Calculated properties

formula	case	method	remark	result
bare Cu(111) surface	reaction Ru(chd)(CO)3 → Ru(chd)(CO)2* + CO* (Ru(chd)(CO)3 = tricarbonyl(1,3-cyclohexadiene)ruthenium) at a full inhibitor layer of acetic acid (bound by AcOH → C2H3O2* + ½ H2; 6.7 per nm²), less one molecule per cell,, 1.48 nm² supercell, gas pressure 10 Pa	transition-state theory on r²SCAN+rVV10	not checked against measurements; an unconfirmed saddle; the product can fall back, so it assumes a further step that takes 1 s; with estimated vibrations	log10 of the net turnover frequency in s⁻¹ at 150 °C, neglecting competing reactions -15.8; log10 of the net turnover frequency in s⁻¹ at 250 °C, neglecting competing reactions -15.5; log10 of the net turnover frequency in s⁻¹ at 350 °C, neglecting competing reactions -15.3
amorphous HfO2 bearing 6.7 fluorine atoms per square nanometer	reaction F* + HfCl4 → Cl* + HfFCl3, 1.19 nm² supercell, gas pressure 10 Pa	transition-state theory on HSE06-D3(BJ)//r²SCAN+rVV10	r2SCAN+rVV10 missed its lab check on sticking probabilities; includes a rearrangement of the surface; one patch of a glass that a learned potential made; the product can fall back, so it assumes a further step that takes 1 s; the saddle may be that of another motion; the slab has a lower form	log10 of the net turnover frequency in s⁻¹ at 150 °C, neglecting competing reactions -1.5; log10 of the net turnover frequency in s⁻¹ at 250 °C, neglecting competing reactions -0.6; log10 of the net turnover frequency in s⁻¹ at 350 °C, neglecting competing reactions 2.3; log10 of the net turnover frequency in s⁻¹ at 450 °C, neglecting competing reactions 3.8